Computed values

HSE06 run on LiUI4Cl2 (space group C2, No. 5) finished: calculated band gap = 1.73 eV
GW (G0W0 from r2SCAN) run on Na2ZnSiO4 (space group Pc, No. 7) finished: calculated band gap = 6.51 eV